First-principles data

When a N–vacancy defect pair (N_O–V_O) in θ-alumina is calculated with hybrid DFT (HSE06), the (+1/−1) thermodynamic transition level above the valence band edge is 3.97 eV and the (+1/−1) thermodynamic transition level below the conduction band edge is 2.60 eV.
We ran hybrid DFT (HSE06) on F on Se's site in Bi4Se3S3 (space group Pmc21) (site 2a at 0 0.05 0.71) (remark: further charges may be stable) and found that its (+1/−1) thermodynamic transition level above the valence band edge is 1.67 eV and its (+1/−1) thermodynamic transition level below the conduction band edge is 0.02 eV.
We ran hybrid DFT (HSE06) on a S-for-F substitution (S_F) in YCN2F (space group P21/m, No. 11) and found that its (+1/−1) thermodynamic transition level above the valence band edge is 1.76 eV and its (+1/−1) thermodynamic transition level below the conduction band edge is 2.80 eV.
When a F-for-O substitution (F_O) in bismuth indate (BiInO3) (space group Pna21, No. 33) (site 4a at 0.17 0.16 0.23) is calculated with r²SCAN with HSE06 band edges, the (+1/0) thermodynamic transition level above the valence band edge is 3.27 eV and the (+1/0) thermodynamic transition level below the conduction band edge is 0.90 eV.
We ran r²SCAN with HSE06 band edges on interstitial H in wurtzite BP (space group P63mc) (remark: further charges may be stable) and found that its (+1/−1) thermodynamic transition level above the valence band edge is 0.75 eV and its (+1/−1) thermodynamic transition level below the conduction band edge is 0.96 eV.
When an Al-for-Ge substitution (Al_Ge) in pseudowollastonite-type barium germanate (site 4e at 0 0.83 0.25) is calculated with r²SCAN with HSE06 band edges, the (+1/0) thermodynamic transition level above the valence band edge is 0.63 eV, the (+1/0) thermodynamic transition level below the conduction band edge is 4.79 eV, the (0/−1) thermodynamic transition level above the valence band edge is 1.55 eV and the (0/−1) thermodynamic transition level below the conduction band edge is 3.87 eV.
We ran r²SCAN+rVV10 with HSE06 band edges on a Br-for-S substitution (Br_S) in Bi2AsS2 (space group C2/m, No. 12) (site 4i at 0.47 0 0.76) and found that its (+1/0) thermodynamic transition level above the valence band edge is 0.67 eV and its (+1/0) thermodynamic transition level below the conduction band edge is 0.00 eV.
We ran r²SCAN with HSE06 band edges on a Mg-for-Sc substitution (Mg_Sc) in orthorhombic lanthanum scandate (space group Pnma, No. 62) and found that its (0/−1) thermodynamic transition level above the valence band edge is 0.56 eV and its (0/−1) thermodynamic transition level below the conduction band edge is 5.29 eV.
When an Al-for-Si substitution (Al_Si) in MgBa4Si2N6 (space group Fddd, No. 70) is calculated with r²SCAN with HSE06 band edges (remark: further charges may be stable), the (0/−1) thermodynamic transition level above the valence band edge is 0.60 eV and the (0/−1) thermodynamic transition level below the conduction band edge is 1.96 eV.
When Cu vacancy in KCuZrS3 (space group Cmcm) is calculated with r²SCAN with HSE06 band edges, the (0/−1) thermodynamic transition level above the valence band edge is 0.01 eV and the (0/−1) thermodynamic transition level below the conduction band edge is 1.48 eV.
When a F-for-O substitution (F_O) in majindeite (Mo3Mg2O8) (site 6c at 0.49 0.51 0.58) is calculated with hybrid DFT (HSE06) (remark: further charges may be stable), the (+1/0) thermodynamic transition level above the valence band edge is 2.29 eV and the (+1/0) thermodynamic transition level below the conduction band edge is 0.69 eV.
When K on Cs's site in CsOH·3H2O (space group P21/c) is calculated with r²SCAN+rVV10 with HSE06 band edges, the (+1/0) thermodynamic transition level above the valence band edge is 1.90 eV and the (+1/0) thermodynamic transition level below the conduction band edge is 4.61 eV.
When Se on Si's site in La3AgSiSe7 (space group P63) is calculated with hybrid DFT (HSE06), the (−1/−2) thermodynamic transition level above the valence band edge is 1.59 eV and the (−1/−2) thermodynamic transition level below the conduction band edge is 0.77 eV.
When a H interstitial (H_i) in calcium peroxide (CaO2) (space group C2/c, No. 15) is calculated with r²SCAN with HSE06 band edges (remark: further charges may be stable), the (0/−1) thermodynamic transition level above the valence band edge is 1.59 eV and the (0/−1) thermodynamic transition level below the conduction band edge is 3.58 eV.
We ran DFT (r2SCAN) on a La vacancy (V_La) in A-lanthanum oxide (remark: the host may rearrange around v_La(-1)) and found that its (−1/−3) thermodynamic transition level above the valence band edge is 0.71 eV.
When Mg on Cu's site in Cu6SnWSe8 (space group F-43m) is calculated with hybrid DFT (HSE06) (remark: further charges may be stable), the (+1/0) thermodynamic transition level above the valence band edge is 0.87 eV and the (+1/0) thermodynamic transition level below the conduction band edge is 0.18 eV.
We ran hybrid DFT (HSE06) on a Mg-for-In substitution (Mg_In) in In2ZnTeSe3 (space group P1, No. 1) (site 1a at 0.49 0.52 0.0) (remark: further charges may be stable) and found that its (0/−1) thermodynamic transition level above the valence band edge is 0.04 eV and its (0/−1) thermodynamic transition level below the conduction band edge is 1.62 eV.
When a F-for-O substitution (F_O) in Au2Se3O10 (space group Cmc21, No. 36) (site 4a at 0 0.29 0.81) is calculated with DD-RSH-CAM, the (+1/0) thermodynamic transition level above the valence band edge is 2.82 eV and the (+1/0) thermodynamic transition level below the conduction band edge is 1.17 eV.
We ran DD-RSH-CAM on a Cl-for-Se substitution (Cl_Se) in InGeSe (space group R-3m, No. 166) and found that its (+1/0) thermodynamic transition level above the valence band edge is 0.93 eV and its (+1/0) thermodynamic transition level below the conduction band edge is 0.01 eV.
When a La-for-Hg substitution (La_Hg) in In4HgAs4Se (space group R3m, No. 160) is calculated with r²SCAN+rVV10 with HSE06 band edges, the (+1/0) thermodynamic transition level above the valence band edge is 0.30 eV and the (+1/0) thermodynamic transition level below the conduction band edge is 0.00 eV.
We ran hybrid DFT (HSE06) on an Al-for-Hf substitution (Al_Hf) in 1T-hafnium diselenide (space group P-3m1, No. 164) and found that its (0/−1) thermodynamic transition level above the valence band edge is 0.01 eV and its (0/−1) thermodynamic transition level below the conduction band edge is 1.16 eV.
When an As vacancy (V_As) in InHgAsSe (space group R3m, No. 160) is calculated with hybrid DFT (HSE06), the (+3/+2) thermodynamic transition level above the valence band edge is 0.18 eV, the (+3/+2) thermodynamic transition level below the conduction band edge is 0.03 eV, the (+2/+1) thermodynamic transition level above the valence band edge is 0.19 eV and the (+2/+1) thermodynamic transition level below the conduction band edge is 0.01 eV.
We ran DFT (r2SCAN) on a B–Fe defect pair (B_Ga–Fe_Ga) in wurtzite gallium nitride and found that its (+1/0) thermodynamic transition level above the valence band edge is 0.08 eV and its (0/−1) thermodynamic transition level above the valence band edge is 2.35 eV.
We ran hybrid DFT (HSE06) on In on the S site (In_S) in normal spinel magnesium indium sulfide and found that its (+3/+1) thermodynamic transition level above the valence band edge is 2.19 eV, its (+3/+1) thermodynamic transition level below the conduction band edge is 0.56 eV, its (+1/−1) thermodynamic transition level above the valence band edge is 2.36 eV, its (+1/−1) thermodynamic transition level below the conduction band edge is 0.39 eV, its (−1/−2) thermodynamic transition level above the valence band edge is 2.72 eV and its (−1/−2) thermodynamic transition level below the conduction band edge is 0.03 eV.